Computed values

- Rb2NaSnF6 (Fm-3m): r²SCAN V/N 17.0 Å^3/atom